First-principles data

| Crystal | Space group | Case | Functional | Remark | net magnetic moment μ [Bohr magnetons per atom] |
|---|---|---|---|---|---|
| NiGaSi2O6 | R3, #146 | ordered R3 structure with 50% unlike-atom pairs | DFT (PBEsol) | - | 0.14 |
| BaLaFeSnO6 | Pc | - | CAM-B3LYP | not the ground state | 0.50 |
| MnFeCo4Ga2 | P4/mmm | - | HISS | - | 1.56 |
| BaFeSeO6 | P312, #149 | - | rSCAN | - | 0.22 |